{"formula": "β-gallium oxide", "case": "niobium substitutional on gallium (NbGa), charge +1, spin 1/2, on the Ga site with 6 O at a mean 2.00 Å, about Cs symmetry, nucleus: Ga with 6 O at 1.92 to 2.08 Å, 3.12 Å from the atom with the most spin, mean of 2 alike", "xc": "hybrid DFT (HSE06)", "remark": "the isotropic part lacks core polarization", "⁶⁹Ga principal hyperfine coupling constant (smallest in magnitude) [MHz]": 196, "intermediate-magnitude principal value of the ⁶⁹Ga hyperfine tensor [MHz]": 197, "principal value of A(⁶⁹Ga) with the greatest magnitude [MHz]": 204}
{"formula": "wurtzite gallium nitride", "case": "manganese–fluorine complex (Mn_Ga–F_i), charge +2, spin 1/2, about Cs symmetry, nucleus: Ga with 4 N at 1.92 to 2.01 Å, 3.04 Å from the atom with the most spin, mean of 2 alike", "xc": "hybrid DFT (HSE06)", "remark": "may be spin-contaminated; the isotropic part lacks core polarization", "⁶⁹Ga principal hyperfine coupling constant (smallest in magnitude) [MHz]": 30.0, "intermediate-magnitude principal value of the ⁶⁹Ga hyperfine tensor [MHz]": 31.0, "principal value of A(⁶⁹Ga) with the greatest magnitude [MHz]": 38.6}
{"formula": "3C-gallium phosphide", "case": "copper substitutional on gallium (CuGa), charge 0, spin 1, about C3v symmetry, nucleus: Ga with 4 P at 2.34 to 2.37 Å, 3.8 Å from the atom with the most spin, mean of 3 alike", "xc": "hybrid DFT (HSE06)", "remark": "sensitive to the k-mesh; rough, as it's sensitive to the k-mesh; the isotropic part lacks core polarization", "⁶⁹Ga principal hyperfine coupling constant (smallest in magnitude) [MHz]": 0.24, "intermediate-magnitude principal value of the ⁶⁹Ga hyperfine tensor [MHz]": 0.48, "principal value of A(⁶⁹Ga) with the greatest magnitude [MHz]": 8.26}
{"formula": "zinc-blende GaAs", "sg": "F-43m", "case": "Sn on Ga's site next to interstitial H, charge +1, spin 1/2, about C3v symmetry, nucleus: Ga with 4 As at 2.45 to 2.47 Å, 6.91 Å from the atom with the most spin, mean of 3 alike", "xc": "hybrid DFT (HSE06)", "remark": "this charge is never the stable one; the isotropic part lacks core polarization", "⁶⁹Ga principal hyperfine coupling constant (smallest in magnitude) [MHz]": 12.8, "intermediate-magnitude principal value of the ⁶⁹Ga hyperfine tensor [MHz]": 13.3, "principal value of A(⁶⁹Ga) with the greatest magnitude [MHz]": 14.5}